{"formula": "polar orthorhombic (Pca21) Hf0.5Zr0.5O2 with Mg on 6.25% of the cation sites and compensating vacancies on 3.12% of the O sites", "case": "(111) film at 0% biaxial strain, one quasi-random Hf15Zr15Mg2O62 cell", "xc": "r2SCAN+rVV10", "mean polar displacement of the anions from their fluorite sites [Å]": 0.243}
{"formula": "polar Pca2₁ phase of HfO2 with 6.25 cat.% Sc and compensating vacancies on 1.56% of O sites", "case": "(111) thin film under -2% biaxial strain, one quasirandom Hf30Sc2O63 supercell", "xc": "r2SCAN+rVV10", "mean polar displacement of the anions from their fluorite sites [Å]": 0.283}
{"formula": "polar Pca2₁ phase of ZrO2 with 6.25 cat.% Sr and compensating vacancies on 3.12% of O sites", "case": "(001) thin film under -2% biaxial strain, one quasirandom Zr30Sr2O62 supercell", "xc": "r2SCAN+rVV10", "mean polar displacement of the anions from their fluorite sites [Å]": 0.294}